crystal & system & method & remark & result \\
\hline
gas-phase dissociative ionization e⁻ + Et2S2 → CH3CH2SS + C2H5⁺ + 2 e⁻ & parent molecule: diethyl disulfide & ωB97M-V//ωB97X-D3(BJ) & not checked against measurements & E_th (thermochemical, 0 K) 10.47 eV \\
clean m-HfO₂(1̄11) & top Hf atom (originally bonded to 6 O) carrying 4 acac (the surface has 4 H on its O atoms), surface area of 1.31 nm² per cell & r²SCAN+rVV10 & a state may be metastable; crowded by its periodic images & atoms-in-molecules (AIM) Bader charge of Hf 2.77 e; sum of the Bader charges of the ligands -2.96 e; outward shift of the Hf atom 2.04 Å; shortest Hf–surface bond length 1.99 Å; number of bonds still linking the Hf atom to the surface 2 \\